Compound & Case & Method & Remark & Result \\
\hline
amorphous InGaZnO$_4$ cooled from the melt at 270 K/ps & In atom (bonded to 5 O; to 6 O without the defect; 2.54 Å from the defect) at an O vacancy (charge +2; the missing O was bonded to 1 In, 1 Ga and 1 Zn; nearest metals Zn at 2.1 Å, In at 2.5 Å, Ga at 3.0 Å, Ga at 3.1 Å and Ga at 3.5 Å) & r²SCAN & such values missed their lab check, which had only other elements; a learned potential made the glass & nuclear quadrupole interaction constant C_Q(¹¹⁵In) 300 MHz; η (EFG) 0.37 \\
amorphous In-Ga-O with In:Ga = 3:1 & In atom (bonded to 5 O; to 6 O without the defect; 2.22 Å from the defect) at an O vacancy (charge +2; the missing O was bonded to 4 In; nearest metals In at 2.0 Å, In at 2.2 Å, In at 2.3 Å, In at 3.0 Å and Ga at 3.2 Å) & LAK on r²SCAN geometries & such values missed their lab check, which had only other elements; a learned potential made the glass & nuclear quadrupole interaction constant C_Q(¹¹⁵In) -137 MHz \\
amorphous mixed oxide of indium, gallium and zinc in the atomic proportions 4:2:3 & In atom (bonded to 6 O; 2.50 Å from the defect) at interstitial H (charge -1; as a hydroxyl; nearest metals In at 2.4 Å, In at 2.5 Å, Ga at 2.9 Å, Ga at 2.9 Å and In at 3.1 Å) & r²SCAN & such values missed their lab check, which had only other elements; a learned potential made the glass; it may ionize in a larger cell; metals trap two of the electrons, and in HSE06 such forms are almost never as stable as charge +1; includes a lasting rearrangement of the glass & nuclear quadrupole interaction constant C_Q(¹¹⁵In) 181 MHz; η (EFG) 0.48 \\
amorphous mixed oxide of indium, gallium and zinc in the atomic proportions 2:1:2 & In atom (bonded to 5 O; 2.74 Å from the defect) at interstitial H (charge -1; as a hydroxyl; nearest metals Zn at 2.6 Å, In at 2.7 Å, In at 2.7 Å, Zn at 2.9 Å and In at 2.9 Å) & r²SCAN & such values missed their lab check, which had only other elements; a learned potential made the glass; it may ionize in a larger cell; metals trap two of the electrons, and in HSE06 such forms are almost never as stable as charge +1 & nuclear quadrupole interaction constant C_Q(¹¹⁵In) 230 MHz; η (EFG) 0.79 \\
amorphous mixed oxide of indium, gallium and zinc in the atomic proportions 3:1:2 & In atom (bonded to 6 O at 2.14 to 2.38 Å), undefected host, quenched structure no. 7 & r²SCAN with semicore states & such values missed their lab check, which had only other elements; a learned potential made the glass & nuclear quadrupole interaction constant C_Q(¹¹⁵In) -143 MHz \\
amorphous mixed oxide of indium, gallium and zinc in the atomic proportions 2:1:1 & In atom (bonded to 6 O at 2.08 to 2.42 Å), undefected host, quenched structure no. 2 & r²SCAN with semicore states & such values missed their lab check, which had only other elements; a learned potential made the glass & nuclear quadrupole interaction constant C_Q(¹¹⁵In) 299 MHz \\
amorphous In-Ga-Zn oxide (In:Ga:Zn = 3:1:1) & In atom (bonded to 6 O; 2.58 Å from the defect) at interstitial H (charge +1; as a hydroxyl; nearest metals In at 2.4 Å, In at 2.5 Å, In at 2.6 Å, Ga at 3.1 Å and In at 3.1 Å) & r²SCAN & such values missed their lab check, which had only other elements; a learned potential made the glass & nuclear quadrupole interaction constant C_Q(¹¹⁵In) -291 MHz; η (EFG) 0.70 \\
amorphous In-Zn-O with In:Zn = 5:1 & In atom (bonded to 4 O at 2.04 to 2.09 Å), undefected host, quenched structure no. 1 & r²SCAN & such values missed their lab check, which had only other elements; a learned potential made the glass & nuclear quadrupole interaction constant C_Q(¹¹⁵In) 167 MHz; η (EFG) 0.38 \\
amorphous mixed oxide of indium, gallium and zinc in the atomic proportions 4:1:1 & In atom (bonded to 6 O; 3.99 Å from the defect) at an O vacancy holding one H (charge +1; as H on metal; the missing O was bonded to 2 In and 1 Ga; nearest metals In at 2.0 Å, In at 2.2 Å, Ga at 2.9 Å, In at 3.3 Å and In at 3.9 Å) & HSE06 on r²SCAN geometries & such values missed their lab check, which had only other elements; a learned potential made the glass; includes a lasting rearrangement of the glass & nuclear quadrupole interaction constant C_Q(¹¹⁵In) 127 MHz \\
non-crystalline In$_2$O$_3$ & In atom (bonded to 6 O; 3.84 Å from the defect) at interstitial H (charge -1; as H on metal; nearest metals In at 1.9 Å, In at 1.9 Å, In at 2.6 Å, In at 2.6 Å and In at 3.8 Å) & r²SCAN & such values missed their lab check, which had only other elements; a learned potential made the glass; usually not the lowest form at this charge & nuclear quadrupole interaction constant C_Q(¹¹⁵In) 332 MHz; η (EFG) 0.25 \\
amorphous mixed oxide of indium, gallium and zinc in the atomic proportions 10:1:1 & In atom (bonded to 5 O at 2.07 to 2.28 Å) (the higher in coupling of 2 such), undefected host, quenched structure no. 1 & r²SCAN with semicore states & such values missed their lab check, which had only other elements; a learned potential made the glass & nuclear quadrupole interaction constant C_Q(¹¹⁵In) 262 MHz \\
amorphous In-Zn-O with In:Zn = 1:2 & In atom (bonded to 6 O at 2.11 to 2.25 Å), undefected host, quenched structure no. 1 & LAK on r²SCAN geometries & such values missed their lab check, which had only other elements; a learned potential made the glass & nuclear quadrupole interaction constant C_Q(¹¹⁵In) -170 MHz \\